We ran DD-RSH-CAM on the H_i defect in ordered Hf0.5Zr0.5O2 [P21] (an ordered alloy) (remark: this charge state isn't settled) and found that its shortest H–Zr bond length, q = -3 is 1.94 angstrom.